DFT results

* a-InGaZnO4, In atom (bonded to 5 O; 3.84 Å from the defect) at an O vacancy holding one H (charge -1; as H on metal; the missing O was bonded to 1 In and 2 Ga; nearest metals Ga at 1.5 Å, Zn at 1.6 Å, Zn at 2.3 Å, Ga at 2.5 Å and Ga at 3.0 Å): r2SCAN (remark: such values missed their lab check, which had only other elements; a learned potential made the glass; metals trap two of the electrons, and in HSE06 such forms are almost never as stable as charge +1; the sign means little, as η is near 1) ¹¹⁵In quadrupole coupling C_Q (eQV_zz/h) -131 MHz, asymmetry parameter of the nuclear quadrupole interaction 0.93